First-principles data

With GGA-PBEsol, we obtain for a neutral chlorine vacancy (V(Cl)) in Cs2SrCdCl6 (#225) (calculated in a cell of 30 atoms) a net spin moment of the cell of 1 μB and a largest spin moment on one atom of 0.252 μB.
Calculations on an isolated sheet of ZrSnTe4 with r²SCAN+rVV10 yield a work function of 5.52 eV.